Simulation summary

gallium nitride, scandium dopant on a gallium site adjacent to a nitrogen interstitial, total spin moment of 2 μB in the +1 charge state and 1 μB in the 0 charge state by HISS + one-dimensional multiphonon theory with HSE06 coupling (remark: such values missed their lab check badly, and real capture can be far faster) => σp(T = 300 K) for direct multiphonon capture of a hole at a defect of charge 0 8.7e-16 cm²
4H-silicon carbide, magnesium dopant on a silicon site adjacent to a silicon antisite on the carbon site, Si on h and C on k, m = 2 μB at charge +2, m = 1 μB at charge +1, q = +2 in a metastable configuration by HSE06 + one-dimensional multiphonon theory (remark: it has rearranged away from the named sites; one charge is never the lowest (negative U); depends on where the coupling is taken; such values missed their lab check badly, and real capture can be far faster) => σp(T = 300 K) for direct multiphonon capture of a hole at a defect of charge +1 1e-17 cm², σp(T = 150 K) for direct multiphonon capture of a hole at a defect of charge +1 1.6e-18 cm², σp(T = 450 K) for direct multiphonon capture of a hole at a defect of charge +1 2.6e-17 cm², direct multiphonon rate coefficient for hole capture at T = 300 K into the defect with initial charge q = +1 9.5e-11 cm³/s, thermal activation energy of σp near 300 K, hole capture by the defect in charge state +1 0.06 eV
silicon, aluminum substitutional adjacent to a chromium interstitial, total spin moment of 4 μB in the +1 charge state and 5 μB in the 0 charge state by r2SCAN + one-dimensional multiphonon theory with HSE06 coupling (remark: from an extrapolated curve; such values missed their lab check badly, and real capture can be far faster) => σp(T = 300 K) for direct multiphonon capture of a hole at a defect of charge 0 1.8e-15 cm²